Simulation summary

Calculations on GaEt3 adsorbed on Si(100)-(2×1), with one F on each dimer atom (coverage 0.85 per nm², reacted: split into GaC4H10F (with F from the surface, unbound) and C2H5 (on Si), 1 Ga-C bond opened) with RPBE-D3//r2SCAN+rVV10 (remark: not checked against measurements; other products may be lower) yield a reactive chemisorption energy, gas-phase reference (negative = exothermic) of -1.23 eV.

With r2SCAN+rVV10//rev-vdW-DF2, we obtain for the Langmuir–Hinshelwood reaction of H<sub>2</sub>O* with O* giving 2 OH* on Al/Rh-terminated RhAl(110) (remark: not checked against measurements) a reaction energy with each species adsorbed separately of -0.33 eV.

With transition-state theory on rev-vdW-DF2//r2SCAN+rVV10, we obtain for Si2Cl6 adsorbed on bare Cu(111) slab (0.88 nm² supercell) (remark: this method missed its lab check on desorption; a lower, reacted state exists) a log10(k<sub>des</sub>/s⁻¹) for molecular desorption at 150 °C of 12.5.

Calculations on the O-site F dopant in a-InGaZnO<sub>4</sub> (E<sub>F</sub> at the CB minimum, chemical potentials set to half the F<sub>2</sub> and O<sub>2</sub> energies, oxygen site previously 1.81 Å from Ga, 2.00 Å from Zn and 2.10 Å from In) with HISS (remark: a learned potential made the glass; not checked against measurements; one site in one model) yield an energy required to form the defect in charge state +1 of -0.52 eV.

Calculations on the reaction SiH2SiH2* → 2 SiH2* on Mo/Si-terminated tetragonal MoSi2(110) with optB88-vdW//rev-vdW-DF2 (remark: the same calculation in rev-vdW-DF2 missed its lab check) yield a transition-state energy relative to the adsorbed reactant of 0.46 eV.

With LAK on r2SCAN geometries, we obtain for an O atom (bonded to 1 In, 1 Ga and 2 Zn at 1.88 to 2.38 Å) in amorphous indium gallium zinc oxide with an atomic ratio of In:Ga:Zn = 3:1:2 (pristine, quenched model 7) (remark: such values missed their lab check; a learned potential made the glass) a ¹⁷O C_Q of 2.55 MHz.

With ωB97M-V//ωB97X-D3(BJ), we obtain for gaseous GaCl(PH3) (name: chloro(phosphine)gallium) an E(cation//cation) − E(cation//neutral) of -0.81 eV and a ΔE for anion relaxation from the neutral equilibrium structure of -0.13 eV.

With HISS, we obtain for H_i in a-In-Zn-O (In:Zn = 1:3) (153-atom supercell, sample 3, E<sub>F</sub> at the CBM, referenced to ½H<sub>2</sub>) (remark: a learned potential made the glass; not checked against measurements) a formation energy of the most favorable site in the +1 charge state of -1.41 eV, a formation energy at the energetically preferred site for net charge -1, taking only the hydride form for the -1 state of 0.62 eV and a formation energy of a hydroxyl with two nearby trapped electrons at the most stable site in charge state -1 of 0.84 eV.

With rev-vdW-DF2, we obtain for decomposition of adsorbed CH<sub>3</sub>CH(CH<sub>3</sub>)NCH to adsorbed CH<sub>3</sub>CH(CH<sub>3</sub>)N and adsorbed CH on Al/Ni-terminated NiAl(110) (remark: not checked against measurements) a reaction energy with each species adsorbed separately of -0.19 eV.

With rev-vdW-DF2//r2SCAN+rVV10, we obtain for the reaction Zr* + 4 F* + 3 HBr(g) → Zr vacancy + ZrFBr3(g) + 3 HF(g) at a top Zr atom (originally bonded to 6 F) on ZrF<sub>4</sub>(-111) in the β phase (1.80 nm² surface cell) (remark: r2SCAN+rVV10 missed its lab check on which materials etch) an energy change of the overall reaction per etched atom of 2.68 eV.

With rev-vdW-DF2, we obtain for the reaction AlCl4* → AlCl3* + Cl* on Al-terminated RuAl(100) an Al-Cl bond length in the transition state (breaking bond) of 3.50 Å, a transition-state imaginary-mode wavenumber with immobile slab atoms, sign dropped of 43 cm-1, a transition-state net Bader charge of the adsorbate of -1.31 e and a ZPE correction to E<sub>a</sub>,fwd of -0.01 eV.

With r2SCAN, we obtain for 1/3[1-100](0001) slip in Hf (space group P6<sub>3</sub>/mmc) (remark: not checked against measurements; this method probably overstates the magnetism) an unstable SFE with out-of-plane relaxation only of 515 mJ/m², a u<sub>max</sub>/u<sub>slip</sub> on the γ-line, with relaxation only perpendicular to the slip plane of 0.67, a maximum restoring stress, relaxation along the plane normal only of 6.79 GPa and a generalized stacking fault energy (GSFE) at the end of the slip path, relaxed only normal to the fault plane of 346 mJ/m².

Calculations on the reaction BF3* → BF2* + F* on Mo(111) with harmonic transition-state theory on r2SCAN+rVV10//rev-vdW-DF2 (remark: the same calculation in rev-vdW-DF2 missed its lab check on barriers) yield a log10 k<sub>f</sub>(200 °C) in s⁻¹ of 9.3, a log10 k<sub>f</sub>(300 °C) in s⁻¹ of 10.0, a log10 k<sub>f</sub>(400 °C) in s⁻¹ of 10.5, a log10 of the reverse reaction rate per site in s⁻¹ at unit coverages and 300 °C of 10.9 and a log10 of the reaction probability per gas-surface collision at 300 °C of 0.0.

Calculations on Al at the Rh/TiN coincidence phase boundary with (111) planes facing each other and Ti-terminated TiN (solute coverage 1 atom per 1.00 nm², 16:13 coincidence cell, 13.9° rotation, TiN strained -0.4% and -0.4%) with r2SCAN (remark: this method missed its lab check; an idealized interface, with no sites tried inside the TiN; the conductor would break within itself first) yield a ΔW<sub>sep</sub> per solute atom (Rice-Wang), solute on the TiN fracture surface, negative for embrittlement of 2.00 eV and a solute-induced change in the work of separation per unit area, with the solute left on the TiN fracture surface of 0.32 J/m².

With RPBE on PBEsol geometries, we obtain for S solute substituting for Ir at the 60° dislocation with Burgers vector 1/2⟨110⟩ in Ir (space group Fm-3m) (b = 1/2⟨110⟩, ξ ∥ ⟨110⟩, (111) glide plane, defect repeated periodically every 8.1 Å along the line) (remark: the same calculation in r2SCAN missed its lab check in other metals) a binding energy to the dislocation (positive = attractive) of 1.31 eV.

With r2SCAN+rVV10 on rescaled rev-vdW-DF2 geometries, we obtain for Ga_Al in γ-TiAl(110) (Al termination, depth 2.7 Å) (indices in the basis of the four-atom cell's lattice vectors) (remark: the same calculation in rev-vdW-DF2 missed its lab check on pure metals; the slab may have a lower magnetic state) a substitutional incorporation energy (Ga source: gaseous GaH<sub>3</sub> minus 3/2 H<sub>2</sub>, Al sink: crystalline Al) of -1.72 eV and a solute segregation energy (zero at the corresponding site 5.5 Å deep, negative where this site is more stable) of 0.03 eV.